First-principles data

LDA+U predicts that VFeS2F2 in Pmm2, no. 25 has a DOS within ~0.2 eV of EF of 0.211 states/eV per atom, an electron spin polarization in an energy window around EF of -6.79 % and a maximum local spin moment of 3.786 μB.